| formula | symmetry | theory | remark | result | experiment |
|---|---|---|---|---|---|
| rock-salt VO | Fm-3m | BLYP | - | μ_spin(V) 1.83 μB | - |
| beta-K2CrO4 | - | r²SCAN | of the electrons alone, at long wavelengths | optical index n 1.64; n_max − n_min 0.0182 | refractive index = 1.74 (orthorhombic, at 589 nm, 298 K, anisotropic crystal) |
| vacancy-ordered double perovskite Cs2SnBr6 | Fm-3m | PBEsol | - | formation enthalpy -1.3 eV atom⁻¹ | - |
| BaMnF4 | Cmc21 | r²SCAN | - | bulk modulus 58 GPa | - |